{"formula": "CaCdZnSe3", "sg": "P3m1", "xc": "DFT-PBEsol", "remark": "without LO-TO splitting", "ω_max(Γ) [cm⁻¹]": 251}